Simulation summary

Ti2InAl (P4/mmm); WC; density of states within about 0.4 eV of the Fermi energy 0.839 states/eV per atom
CoNi6Ge4 (P3m1), neutral Ge interstitial, 33-atom cell; HISS (remark: doubtful: the average over energy may be far from the value at the Fermi level itself, and can even change the other way); density of states within about 0.4 eV of the Fermi energy 0.314 states/eV per atom
CaHfCu4Al2 (P-6m2), W substituting for Hf, 1 in 4; r2SCAN+SOC; density of states within about 0.4 eV of the Fermi energy 0.379 states/eV per atom
Mg3La4Co2 (P2/m), neutral La vacancy (15-fold site), 36-atom cell; DFT (LDA); density of states within about 0.4 eV of the Fermi energy 0.879 states/eV per atom
Sr2PtNSb (P4/mmm); HSEsol; density of states within about 0.4 eV of the Fermi energy 0.213 states/eV per atom
Zr2Pd2Ag2InAl (P-4m2), neutral Al-on-In antisite, 32-atom cell; DFT-HSE06; density of states within about 0.4 eV of the Fermi energy 0.331 states/eV per atom
Ni4Au2Si7 (C2/m); rMS-RPBEl; density of states within about 0.4 eV of the Fermi energy 0.187 states/eV per atom
Sc3AuIn2 (P4/mmm), Zn atom occupying an In lattice site, 1 in 8; DFT-HSE06; density of states within about 0.4 eV of the Fermi energy 0.518 states/eV per atom